rhombohedral KBa₂O₆I (R3̄), neutral K-on-Ba antisite, 30-atom cell, from the pure elements / r²SCAN / formation energy 4.76 eV
orthorhombic Ta₄NbMo₃ (Pmmm), neutral Nb-on-Ta antisite (next to 6 Mo, 2 Nb and 6 Ta), 32-atom cell, from the pure elements / HSE06 (remark: doubtful: it includes the strain energy of another functional's geometry) / formation energy 0.11 eV
orthorhombic TiSiGe (Fdd2), neutral Ge vacancy, 36-atom cell, from the pure elements / PET-OMAD-S (machine-learned potential) / formation energy 2.21 eV
rhombohedral tetrapotassium cadmium hexachloride (R3̄c), neutral Cd-on-K antisite (8-fold site), 44-atom cell, from the pure elements / PET-OMat-S (machine-learned potential) / formation energy 3.44 eV
monoclinic In₄Ga₂PAs₅ (Pm), neutral As vacancy (site 3 of 5), 24-atom cell, from the pure elements / LDA (remark: doubtful: it includes the strain energy of another functional's geometry) / formation energy 2.55 eV
tetragonal Au₁₄AgAl (P4/mmm), neutral Au vacancy (site 1 of 5), 32-atom cell, from the pure elements / PBEsol / formation energy 0.64 eV
trigonal Zr₂TiSn₂Se₁₀ (P3m1), neutral Zr-on-Sn antisite (site 1 of 2), 45-atom cell, from the pure elements / HSE06+D3(BJ) (remark: doubtful: it includes the strain energy of another functional's geometry) / formation energy -2.61 eV
orthorhombic Ca₂AgN (Cmcm), neutral N vacancy, 32-atom cell, from the pure elements / r²SCAN (remark: doubtful) / formation energy 2.04 eV
Y3Au2Al (P4/mmm), neutral Al-on-Au antisite, 24-atom cell, from the pure elements / HSE06 (remark: doubtful: it includes the strain energy of another functional's geometry) / formation energy 0.93 eV
trigonal TlSbTeO₆ (P312), neutral O vacancy, 27-atom cell, from the pure elements / PBEsol / formation energy 2.55 eV
Zr₃S₂Se₄, neutral Se vacancy (site 2 of 2) in a sheet, 27-atom cell, from the pure elements / r2SCAN+rVV10 (remark: doubtful) / formation energy 3.23 eV
tetragonal Sc₅AuAl₄ (P4/mmm), neutral Sc vacancy (site 3 of 3), 40-atom cell, from the pure elements / r2SCAN+SOC / formation energy 1.36 eV
ZnCr2Te4 (Fd-3m), neutral Zn-on-Cr antisite, 28-atom cell, from the pure elements / r²SCAN / formation energy 0.93 eV
hexagonal ThPtIn (P6̄2m), neutral Th vacancy, 27-atom cell, from the pure elements / HSE06 (remark: doubtful: it includes the strain energy of another functional's geometry) / formation energy 3.73 eV
tetragonal Zr₂NbAu (P4/mmm), neutral Nb vacancy, 32-atom cell, from the pure elements / BEEF-vdW (remark: doubtful: it includes the strain energy of another functional's geometry) / formation energy 1.61 eV
tetragonal Cs₅CuO₂Te (P4/mmm), neutral O vacancy, 36-atom cell, from the pure elements / r2SCAN+D3(BJ) / formation energy 4.66 eV
monoclinic ordered Hf₀.₅Ti₀.₅MoN₂ (C2/m), neutral Hf vacancy, 32-atom cell, from the pure elements / HSE06 (remark: doubtful: it includes the strain energy of another functional's geometry) / formation energy 2.92 eV
CuAl2O4 (Fd-3m), neutral Cu vacancy, 28-atom cell, from the pure elements / N12 (remark: doubtful: it includes the strain energy of another functional's geometry) / formation energy 3.46 eV
In4NP2As (Amm2), neutral O interstitial, 32-atom cell, from the pure elements / r²SCAN / formation energy -1.77 eV
rhombohedral NbMoSe₄ (R3m), neutral Nb-on-Mo antisite, 24-atom cell, from the pure elements / HSE06+D3(BJ) (remark: doubtful: it includes the strain energy of another functional's geometry) / formation energy -0.79 eV
SrAuSbSe3 (P21/m), neutral Sb vacancy, 24-atom cell, from the pure elements / LDA (remark: doubtful: it includes the strain energy of another functional's geometry) / formation energy 2.51 eV
monoclinic ordered Sr₀.₅Ca₀.₅UO₄ (P2/m), neutral O vacancy (site 3 of 4), 24-atom cell, from the pure elements / optPBE-vdW (remark: doubtful: it includes the strain energy of another functional's geometry) / formation energy 2.60 eV
Y3PdIn5 (P31m), neutral In-on-Y antisite, 27-atom cell, from the pure elements / HSE06 (remark: doubtful: it includes the strain energy of another functional's geometry) / formation energy 2.33 eV
tetragonal Mg₃ZrPd₄ (P4/mmm), neutral Mg vacancy (14-fold site), 32-atom cell, from the pure elements / LDA (remark: doubtful: it includes the strain energy of another functional's geometry) / formation energy 2.78 eV
trigonal Ti₄Cr₂C₃N₃ (P3m1), neutral Cr-on-Ti antisite (site 4 of 4), 48-atom cell, from the pure elements / PBEsol (remark: doubtful) / formation energy 2.13 eV
Co2NiAl3 (P4/mmm), neutral N interstitial, 24-atom cell, from the pure elements / r²SCAN / formation energy 1.74 eV
tetragonal Ba₂Pd₄AuGe₃ (P4̄m2), neutral Pd-on-Ge antisite (4-fold site), 30-atom cell, from the pure elements / N12 (remark: doubtful: it includes the strain energy of another functional's geometry) / formation energy 0.12 eV
tetragonal Ba₄PBiO (I4mm), neutral Bi-on-P antisite, 35-atom cell, from the pure elements / PBEsol / formation energy 0.02 eV
trigonal Cd₆S₄SeTe (P3m1), neutral Cd vacancy (site 4 of 6), 36-atom cell, from the pure elements / HSE06 (remark: doubtful: it includes the strain energy of another functional's geometry) / formation energy 4.08 eV
tetragonal ordered Sn₀.₅Ge₀.₅Se₂ (P4̄2c), neutral Sn-on-Ge antisite, 24-atom cell, from the pure elements / PBEsol / formation energy -0.06 eV
tetragonal Sc₄Ru₃Co (I4/mmm), neutral Sc vacancy, 32-atom cell, from the pure elements / r²SCAN / formation energy 5.09 eV
tetragonal Mg₄Ag₃In (P4/mmm), neutral In vacancy, 64-atom cell, from the pure elements / LDA (remark: doubtful: it includes the strain energy of another functional's geometry) / formation energy 0.67 eV